First-principles data

According to PBEsol, the band of the bend of GeH bonded to Si (one mode per cell) at the reacting site after the step GeH3* → GeH* + H2(g) (at two bonded surface atoms (Si-GeH3 and Si-H)) on Si(110) surface with all other sites capped by H (1.3 nm² surface cell) (remark: not checked against measurements; the product may have lower forms) has an IR intensity per cell with the field normal to the surface of 1.1 km/mol. At the rev-vdW-DF2 level, BMe3 adsorbed on bare Ru(0001) (molecular adsorbate, areal density 0.99 nm⁻²) (remark: the same calculation in r2SCAN+rVV10 missed its lab check) shows an E_slab+ads − E_slab − E_ads,free of -1.12 eV. At the ωB97X-D3(BJ) level, the transition state of the gas-phase reaction MoH2Cp2 + Si(OH)(NH2)3 → MoH(OSi(NH2)3)Cp2 + H2 (singlet path; second reactant: a molecular model of a silanol on nitride; surface modeled: silicon nitride) shows a H···H distance (forming bond) of 0.80 Å and a forming H···H Mayer bond order of 0.76. At the r2SCAN+rVV10//rev-vdW-DF2 level, cyclo[CCCH2CH2CCCH2CH]* on Ir(211) (remark: the same calculation in rev-vdW-DF2 missed its lab check) shows an energy of formation from CH4(g) and H2(g) of 7.41 eV. According to harmonic transition-state theory on r2SCAN+rVV10//rev-vdW-DF2, the reaction Al(Cp)* → Al* + (Cp)* on Al/Sc-terminated Al3Sc(111) (remark: the same calculation in rev-vdW-DF2 missed its lab check on barriers) has a log10 of the rate constant of the forward reaction in s⁻¹ at 200 °C of 7.2, a log10 of the rate constant of the forward reaction in s⁻¹ at 300 °C of 8.0, a log10 of the rate constant of the forward reaction in s⁻¹ at 400 °C of 8.6, a log10 of the reverse reaction rate per site in s⁻¹ at unit coverages and 300 °C of 4.4 and a log10 of the reaction probability per incident gas molecule at 300 °C of 0.0. At the r2SCAN+rVV10 level, an adsorbed Ru monomer on compressively strained Ta(110) (3%, biaxial) shows a closest Ta separation at the diffusion saddle point (lowest-barrier hop) of 2.37 Å, a height h at the TS of the most favorable hop, above the top atom of the clean surface of 1.77 Å, a Bader charge at the saddle point for the most favorable hop of -0.88 e and an abs(μ_spin) on the adatom (Hirshfeld, easiest-hop saddle) of 0.00 Bohr magnetons. According to r2SCAN+rVV10, a freestanding (111)-oriented film of R3-phase HfO2 (5 cation layers thick) (indexed on a 5.1 × 5.1 × 5.1 Å cell, in-plane lattice relaxed, with areas as cut, bare, faces named by its polarization as cut) (remark: not checked against measurements; the film left that phase as it relaxed, and what it became depends on the search) has an interlayer separation Δz between cation planes 1 and 2 (plane 1 at the positive polar surface) of 2.980 Å, an interlayer separation Δz between cation planes 2 and 3 (plane 1 at the positive polar surface) of 2.992 Å, an interlayer separation Δz between cation planes 3 and 4 (plane 1 at the positive polar surface) of 2.993 Å and an interlayer separation Δz between cation planes 4 and 5 (plane 1 at the positive polar surface) of 2.980 Å. According to HSE06 on r2SCAN geometries, a Zn atom (bonded to 4 O at 1.95 to 2.02 Å) in amorphous InGaZnO4 (cooled at 3 K/ps) (defect-free, quenched sample 7) (remark: such values missed their lab check; a learned potential made the glass) has a ⁶⁷Zn quadrupolar coupling constant C_Q of 9.8 MHz.